DFT results

Within DFT-HSE06, a neutral Ru vacancy defect (next to 2 Al, 3 Ni, 3 Ru and 6 Ti) in trigonal Ti2Ru2NiAl (P3m1, no. 156) (36-atom host supercell) is found to have a density of states within about 0.4 eV of the Fermi level of 0.560 states/eV per atom. Within DFT-r2SCAN, an Ir-on-Si substitution in cubic trinickel silicide (Pm-3m, no. 221) (substitution level 1/8) is found to have a density of states within about 0.4 eV of the Fermi level of 0.860 states/eV per atom. Within r2SCAN+SOC, a Pb-on-Nb substitution in A15 Nb3Pt (dopant: Pb, 16.7%) is found to have a density of states within about 0.4 eV of the Fermi level of 0.807 states/eV per atom. rhombohedral Zr3Pd4 (R-3, no. 148) was studied in r2SCAN-L, where its density of states within about 0.4 eV of the Fermi level equals 0.799 states/eV per atom. Within DFT (LDA), hexagonal MgMn5Se6 (P-62m, no. 189) is found to have a density of states within about 0.4 eV of the Fermi level of 0.591 states/eV per atom, a spin polarisation near the Fermi level of -31.71 % and a largest spin moment on one atom of 4.215 μB. cubic TiIrAl3 (Pm-3m, no. 221) was studied in DFT (LDA), where its density of states within about 0.4 eV of the Fermi level equals 0.935 states/eV per atom, its largest spin moment on one atom equals 0.001 μB and its spin polarisation near the Fermi level equals 11.19 %. The neutral O interstitial in trigonal LaGeI (P-3m1, no. 164) (24-atom host supercell) was studied in rVV10, where its density of states within about 0.4 eV of the Fermi level equals 0.285 states/eV per atom. A Mo-on-Nb substitution (site 2 of 2) in monoclinic Ti5Nb3CN7 (Cm, no. 8) (substitution level 1/6) was studied in DFT-r2SCAN, where its density of states within about 0.4 eV of the Fermi level equals 0.391 states/eV per atom. trigonal Ni2AgCuAl6 (P3m1, no. 156) was studied in DFT-r2SCAN, where its density of states within about 0.4 eV of the Fermi level equals 0.195 states/eV per atom. Lu substituting for Sc (10-fold site) in Sc3Pd2 (R-3) (1 in 18) was studied in DFT-PBEsol, where its density of states within about 0.4 eV of the Fermi level equals 1.085 states/eV per atom. Pd substituting for Cu (next to 3 Co, 6 Cu and 3 Ru) in Ru3Co7Cu4 (P3m1) (25% Pd) was studied in AM05, where its density of states within about 0.4 eV of the Fermi level equals 0.997 states/eV per atom, its spin polarisation near the Fermi level equals -30.18 %, its net spin moment of the cell equals 10.71 μB and its largest spin moment on one atom equals 1.714 μB. monoclinic V8Al (C2/m, no. 12) was studied in GAM, where its density of states within about 0.4 eV of the Fermi level equals 1.393 states/eV per atom. Within SCAN, a neutral Al antisite on the Rh site (site 1 of 2) in cubic Ti6Rh7Al16 (Fm-3m, no. 225) (29-atom host supercell) is found to have a density of states within about 0.4 eV of the Fermi level of 0.364 states/eV per atom. Within HSE12, a neutral Ni vacancy (site 1 of 2) in TaNi6Zn (P-6m2) (24-atom cell) (remark: doubtful: the average over energy may be far from the value at the Fermi level itself, and can even change the other way) is found to have a density of states within about 0.4 eV of the Fermi level of 0.264 states/eV per atom. Within N12, a neutral Sb vacancy (4-fold site) in Ba2Pd4SnSb3 (P-4m2) (30-atom cell) is found to have a density of states within about 0.4 eV of the Fermi level of 0.580 states/eV per atom. Hf substituting for Pt in Pt2B (P63/mmc) (25% Hf) was studied in r2SCAN+rVV10, where its density of states within about 0.4 eV of the Fermi level equals 0.569 states/eV per atom. Within DFT-HSE06, a Ca-on-Hf substitution (14-fold site) in orthorhombic Hf3AlN (Cmcm, no. 63) (dopant: Ca, 5.56%) is found to have a density of states within about 0.4 eV of the Fermi level of 0.382 states/eV per atom. A W-on-Ta substitution (site 2 of 4) in trigonal Ta4Nb4CN3 (P3m1, no. 156) (substitution level 1/16) was studied in DFT-HSE06, where its density of states within about 0.4 eV of the Fermi level equals 0.321 states/eV per atom. orthorhombic Sc4ZnPt7 (Imm2, no. 44) (middle one of the dopant pairs) was studied in DFT-HSE06, where its density of states within about 0.4 eV of the Fermi level equals 0.231 states/eV per atom. Within rev-vdW-DF2, Y4AsSe3 (Pm-3m) is found to have a density of states within about 0.4 eV of the Fermi level of 0.437 states/eV per atom. A neutral Ca vacancy (site 2 of 2) in Ca3Pd4Al4 (I-42m) (33-atom cell) was studied in DFT-r2SCAN, where its density of states within about 0.4 eV of the Fermi level equals 0.461 states/eV per atom. A Pd-on-Ga substitution in hexagonal gallium telluride (substitution level 1/16) was studied in SG4, where its density of states within about 0.4 eV of the Fermi level equals 0.166 states/eV per atom. A neutral Pd vacancy defect in cubic Ba2YPdO6 (Fm-3m, no. 225) (40-atom host supercell) was studied in vdW-DF2, where its density of states within about 0.4 eV of the Fermi level equals 0.981 states/eV per atom. A neutral C interstitial in In9Sn2Bi (P4/mmm) (24-atom cell) was studied in DFT-PBEsol, where its density of states within about 0.4 eV of the Fermi level equals 0.495 states/eV per atom.